Simulation summary

[PBE] L12 MnNi3 [No. 221]: density of states within about 0.4 eV of the Fermi level = 1.009 states/eV per atom, spin polarisation near the Fermi level = 14.66 %, largest spin moment on one atom = 3.050 μB [measured: ordered moment = 3.18 μB (for Mn, ordered alloy, average Mn moment)]
[PBE] Pd3In2PCl [No. 160], neutral V_Cl, 28-atom supercell, elemental reference states (remark: doubtful: it includes the strain energy of another functional's geometry): defect formation energy = 1.25 eV
[PBE] MoGeSi(1 0 0) surface [No. 107], 9.8 Å slab: work function = 4.67 eV
[PET-OMat-S (machine-learned potential)] RuGeS(1 0 0) surface [No. 31], 7.4 Å slab: surface energy = 1.24 J/m²
[PBE] Hf5Al2C3 [R-3m], neutral C-on-Al antisite, 30-atom cell: density of states within about 0.4 eV of the Fermi level = 0.320 states/eV per atom
[PBE+U] rutile-type VF2(0 0 1) surface, 8.2 Å slab: largest spin moment on one atom = 2.789 μB
[LDA] TaTiS2Se2 [No. 12], free-standing 2D crystal, layer number N = 1 (remark: doubtful: it includes the strain energy of another functional's geometry): energy of formation = -1.10 eV per atom
[r2SCAN+D3(BJ)] W2Mo2S5Se3 [No. 8], free-standing 2D crystal, layer number N = 1: mean distance to the nearest neighbour = 2.431 Å, height between the outermost atoms = 3.312 Å, lattice constant a = 3.222 Å, lattice constant b = 11.15 Å